compound, space group, case, theory, result
(010)-oriented GeSi2N4 surface, No. 11, 7.4 Å film, PBE+D3(BJ), E_vac − E_CBM 4.81 eV
AsPTe3, No. 12, "two-dimensional (2D) nanosheet, 1 layer", optB86b-vdW, calculated Eg (direct) 0.733 eV